First-principles data

crystal & symmetry & method & 1/ε$_∞$ − 1/ε_0 entering the cooling rate \\
\hline
Ir1 Na1 S2 & #160 & r2SCAN & 0.0349 \\
Ba3 N2 Ra3 Sb2 & #187 & r²SCAN+rVV10 & 0.0786 \\
lithium selenoindate & #166 & r2SCAN & 0.1021 \\
Rb2 Se5 & #12 & r²SCAN+rVV10 & 0.0799 \\